Computed values

| crystal | system | theory | remark | result |
|---|---|---|---|---|
| initially bare β-Si3N4(10-10), after replacing 3.0 N per nm² by 3 Cl each | reaction N(surface) + 3 HCl(g) → 3 Cl(surface) + NH3(g), 1.32 nm² cell | HSE06//r2SCAN+rVV10 | not checked against measurements; a rebuilt layer, which a real surface needn't reach; this coverage is unstable against its neighbours, or a lower structure was missed | average ΔE of reaction over the coverage range from 2.3 per nm² to the present coverage -1.34 eV |
| diamond(111), with one H on each top C atom, after replacing 4.6 H per nm² by F | reaction H(surface) + HF(g) → F(surface) + H2(g), 0.88 nm² surface cell | rev-vdW-DF2//r2SCAN+rVV10 | r2SCAN+rVV10 missed its lab check on metals | mean differential reaction energy over the range from zero to this coverage 0.65 eV; average ΔE of reaction over the coverage range from 1.1 per nm² to the present coverage 0.66 eV |
| free-OH-terminated a-SiO₂ with 0.7 HCl/nm² adsorbed (rearranged structure) | reaction HCl(g) → HCl(surface, split or whole), 1.45 nm² surface cell | HSE06//r2SCAN+rVV10 | not checked against measurements; a rebuilt layer, which a real surface needn't reach; its edge-sharing tetrahedra may be unusually reactive; one patch of a glass that a learned potential made | mean differential reaction energy over the range from zero to this coverage -2.00 eV |
| initially bare rutile TiO2(110), after replacing 0.9 O per nm² by S | reaction O(surface) + H2S(g) → S(surface) + H2O(g), 1.15 nm² surface cell | rev-vdW-DF2//r2SCAN+rVV10 | not checked against measurements; sensitive to the slab's thickness | mean differential reaction energy over the range from zero to this coverage 0.67 eV |
| initially clean Au(100) after adsorption of 3.0 Cl atoms per nm² | reaction 1/2 Cl2(g) → Cl(surface), 1.34 nm² surface cell | RPBE//r2SCAN+rVV10 | r2SCAN+rVV10 missed its lab check | mean differential reaction energy over the range from zero to this coverage -0.84 eV; average ΔE of reaction over the coverage range from 0.7 per nm² to the present coverage -0.83 eV |
| H-terminated Ge(110) (one H per top Ge atom) with 8.8 H per nm² additionally adsorbed | reaction H(g) → H(surface), 1.36 nm² surface cell | rev-vdW-DF2//r2SCAN+rVV10 | r2SCAN+rVV10 missed its lab check on metals; a rebuilt layer, which a real surface needn't reach | mean differential reaction energy over the range from zero to this coverage -2.21 eV |
| initially clean monoclinic HfO₂(1̄11) with 6.9 O per nm² each replaced by 2 Br | reaction O(surface) + 2 HBr(g) → 2 Br(surface) + H2O(g), 1.31 nm² surface cell | r2SCAN+rVV10 | not checked against measurements; a rebuilt layer, which a real surface needn't reach | mean differential reaction energy over the range from zero to this coverage -0.70 eV; average ΔE of reaction over the coverage range from 5.3 per nm² to the present coverage 0.22 eV |
| initially bare NbN(100), after replacing 1.3 N per nm² by O | reaction N(surface) + H2O(g) + 1/2 H2(g) → O(surface) + NH3(g), 0.78 nm² cell | RPBE//r2SCAN+rVV10 | not checked against measurements; a rebuilt layer, which a real surface needn't reach | mean differential reaction energy over the range from zero to this coverage -0.57 eV |
| initially clean Ag(100) after adsorption of 12.0 O atoms per nm² | reaction O(g) → O(surface), 1.33 nm² surface cell | r2SCAN+rVV10 | this method missed its lab check; a rebuilt layer, which a real surface needn't reach | mean differential reaction energy over the range from zero to this coverage -3.46 eV |
| GaN(101̄0) with 6.1 × 10¹⁴ HF cm⁻² adsorbed, terminated by one F on each top Ga and one H on each top N | reaction HF(g) → HF(surface, split or whole), 0.99 nm² surface cell | HSE06//r2SCAN+rVV10 | not checked against measurements; a rebuilt layer, which a real surface needn't reach | mean differential reaction energy over the range from zero to this coverage -0.62 eV; average ΔE of reaction over the coverage range from 4.1 per nm² to the present coverage -0.83 eV |
| initially bare InP(110), after adsorbing 8.2 Br per nm² | reaction 1/2 Br2(g) → Br(surface), 1.47 nm² cell | r2SCAN+rVV10 | this method missed its lab check on metals; a rebuilt layer, which a real surface needn't reach | mean differential reaction energy over the range from zero to this coverage -1.58 eV; average ΔE of reaction over the coverage range from 5.4 per nm² to the present coverage -1.22 eV |
| silicon (100) surface, initially bare with p(2×2) buckled dimers, with 6.8 × 10¹⁴ S atoms/cm² adsorbed | reaction S(g) → S(surface), 1.18 nm² surface cell | rev-vdW-DF2//r2SCAN+rVV10 | r2SCAN+rVV10 missed its lab check on metals; a rebuilt layer, which a real surface needn't reach | mean differential reaction energy over the range from zero to this coverage -4.83 eV |